Calculated properties

crystal  space group  system  theory  remark  base-10 logarithm of the number of vacancies per host atom needed to bind half of the chlorine atoms at 100 °C  base-10 logarithm of the number of vacancies per host atom needed to bind half of the chlorine atoms at 400 °C  base-10 logarithm of the number of vacancies per host atom needed to bind half of the chlorine atoms at 800 °C
MoP  #187  one Cl atom captured by the Mo monovacancy  DFT-r2SCAN  not checked against measurements  -49.9  -28.1  -18.0